Simulation summary

formula & case & functional & remark & ¹⁷O NMR quadrupolar coupling parameter C_Q [MHz] \\
\hline
InGaZnO$_{4}$ quenched into the amorphous state at 270 K ps⁻¹ & O atom (bonded to 2 Ga and 2 Zn at 1.85 to 2.08 Å), defect-free, quenched sample 8 & HSE06 on r2SCAN geometries & such values missed their lab check; a learned potential made the glass & -3.07 \\